Computed values

Formula	Space group	System	Theory	Remark	Result
NbW2Mo8(100) slab	C2/m	thickness t = 11.2 Å	PBEsol	-	surface energy per unit area 3.8 J m⁻²
vanadium monosulfide(11-20) slab	P-6m2	thickness t = 10.9 Å	PBEsol	-	calculated VBM–CBM gap 0.0 eV
IrRh3(110) slab	Pmmm	thickness t = 8.8 Å	r2SCAN	doubtful	electronic DOS in a window of about ±0.2 eV centered on the Fermi energy 1.337 states/eV per atom
La2PtAl	R3m	-	r2SCAN	-	electronic DOS in a window of about ±0.2 eV centered on the Fermi energy 0.845 states/eV per atom; avg. Fermi velocity v_F 3.130 10⁵ m/s
Nb4GaSb2(101) slab	I4/mcm	thickness t = 8.9 Å	PBEsol	-	surface energy per unit area 1.9 J m⁻²
Sr3Cr2O8	R-3m	neutral O vacancy (2-fold site), simulation box of 26 atoms	r2SCAN+rVV10	doubtful: differences from other cells or methods may come from unequal k-meshes, smearings or other settings	largest single-site spin moment (m_max) 1.828 Bohr magnetons
Mg3Cd3Se4Te2	P3m1	neutral Mg-on-Se antisite (site 2 of 4), 48-atom cell, from the pure elements	LDA	doubtful: it includes the strain energy of another functional's geometry	formation energy E_f 4.7 eV
Ag2MnCr2S6(010) slab	C2/m	thickness t = 15.4 Å	r2SCAN	-	total magnetic moment per atom 0.8 μB per atom
Sn2PbP2Se6	P-3	-	r2SCAN	-	harmonic average of the effective mass of holes over crystal directions 0.229 m0; modulus of rigidity (Hill average) 11.15 GPa; E_Hill 30.37 GPa; C11 52.41 GPa; C12 36.38 GPa; C13 24.23 GPa
Ge2Si3(001) slab	C2/c	H-terminated 6.2 Å slab	HSE06	-	calculated minimum direct band gap 3.282 eV
BaSn2O3(001) slab	Imma	thickness t = 15.4 Å	HSE06	doubtful: it includes the strain energy of another functional's geometry	surface energy per unit area 0.2 J m⁻²
Pb5CdS6	P-3m1	-	PBEsol	-	calculated VBM–CBM gap 0.3 eV
Ta3Nb8(001) slab	C2/m	thickness t = 6.2 Å	PBEsol	-	electronic DOS in a window of about ±0.2 eV centered on the Fermi energy 1.065 states/eV per atom
Mg4TiSiO8	C2/m	-	HSE06	-	calculated maximum gap around the Fermi energy 4.518 eV; calculated HOMO-LUMO energy gap ΔE_HL 4.518 eV
K2NaUCl6	Fm-3m	-	PBEsol	-	volume 31 Å3/atom
TaWV2S8	P-6m2	neutral S vacancy (site 4 of 4), pure-element reservoirs, 36-atom supercell	optPBE-vdW	doubtful: it includes the strain energy of another functional's geometry	formation energy E_f 3.5 eV
ZrRhAu	I4mm	-	r2SCAN+SOC	doubtful: it includes the strain energy of another functional's geometry	formation energy per atom -0.7 eV per atom
AgIn3P2Te2	P-4m2	S incorporated on the P sublattice, 1 out of 8	r2SCAN	-	length of lattice vector a 4.354 Å; unit-cell edge length c 12.64 Å; average distance from the impurity site to the 4 nearest atoms 2.666 Å; relative change in volume per atom 1.030 %
Rb4IrO4	C2/m	(010) surface, 12.9 Å film	HSE06	doubtful: two programs disagree under PBEsol	surface energy per unit area 0.6 J m⁻²
KMgSbCl6	P312	-	r2SCAN	-	formation energy per atom -1.7 eV per atom
BaHgSnS4	Ama2	neutral Hg vacancy, pure-element reservoirs, 28-atom supercell	PET-OMat-S (machine-learned potential)	-	formation energy E_f 2.6 eV
Ti3AgS6	P-31c	Se incorporated on the S sublattice, 1 out of 24	PBEsol	-	electronic DOS in a window of about ±0.4 eV centered on the Fermi energy 0.413 states/eV per atom
NaHCN2	Pbcm	neutral N vacancy (3-fold site), simulation box of 40 atoms	r2SCAN+rVV10	-	calculated HOMO-LUMO energy gap ΔE_HL 1.616 eV
L12-ordered CoPt3	-	Ta incorporated on the Co sublattice, 1 out of 8	r2SCAN+rVV10	doubtful	total magnetization of the cell 21.3 Bohr magnetons
La6CuSe5(010) slab	C2/m	thickness t = 6.4 Å	HSEsol	-	work function 2.8 eV
cubic gallium phosphide	-	Se incorporated on the Ga sublattice, 6.25% Se-doped	HSE12	-	calculated HOMO-LUMO energy gap ΔE_HL 0.817 eV; total magnetization of the cell 1 Bohr magnetons; largest single-site spin moment (m_max) 0.269 Bohr magnetons
CsCaSbCl6	P312	neutral O interstitial defect, pure-element reservoirs, 27-atom supercell	MS-B86bl	doubtful: it includes the strain energy of another functional's geometry	formation energy E_f 0.7 eV
SrCaZnPAs	Cmc2_1	neutral Zn-on-P antisite, simulation box of 30 atoms	r2SCAN	-	total magnetization of the cell 1 Bohr magnetons
TiNbSe	P4/nmm	sheet, 2 layers	HSE06+D3(BJ)	-	electronic DOS in a window of about ±0.2 eV centered on the Fermi energy 0.433 states/eV per atom
Ba2Sn3S8	C2/m	neutral Sn vacancy (site 2 of 2), pure-element reservoirs, 26-atom supercell	r2SCAN	-	formation energy E_f 2.5 eV
BiRu3O6	R3	-	r2SCAN	-	electronic DOS in a window of about ±0.4 eV centered on the Fermi energy 0.636 states/eV per atom
Al8PAs5Sb2	Pm	neutral Sb vacancy (site 2 of 2), 64-atom cell	optB88-vdW	-	total magnetization of the cell 1 Bohr magnetons; largest single-site spin moment (m_max) 0.113 Bohr magnetons